Simulation summary

PBE0@PBE run on BaLaGaO4 in I4mm, (100) surface, 6.0 Å film finished: VBM depth below vacuum = 5.39 eV
DFT (PBE) run on tetragonal FePt2Ni in #123 finished: electronic density of states near the Fermi level (within about 0.4 eV) = 0.927 states/eV per atom, spin polarisation of the electronic states near the Fermi level = -48.13 %, largest local spin magnetic moment μ_spin = 3.178 Bohr magnetons
DFT (PBE) run on thortveitite-type indium disilicate, (110) face, 5.2 Å film finished: computed minimum direct band gap = 1.997 eV
DFT (PBEsol) run on Cd2SSe in P3m1, As substituting for Se, 1 in 9 finished: unit-cell parameter a = 4.199 Å, cell parameter along the c axis = 6.927 Å, mean distance between the dopant and its 4 nearest neighbours = 2.571 Å, volume change per atom = -0.182 %
DFT-LDA run on tetragonal WAs in #109 finished: electronic density of states near the Fermi level (within about 0.2 eV) = 0.622 states/eV per atom, Fermi-surface average of v_F = 4.159 10⁵ m/s
MACE-MPA-0 (machine-learned potential) run on P (phosphorus), substitutional oxygen dopant (O_P) in a sheet, under +0.8% of biaxial strain in its plane, 1 in 32 finished: substitutional energy = -1.03 eV
DFT (PBEsol) run on rutile germanium dioxide, substitutional phosphorus impurity at the oxygen site (P_O), 1 in 16 finished: substitutional energy = 6.96 eV
r2SCAN+D4 run on monoclinic AlSe (aluminum monoselenide) in #12, 2D slab, 2 layers finished: cleavage energy = 0.19 J/m^2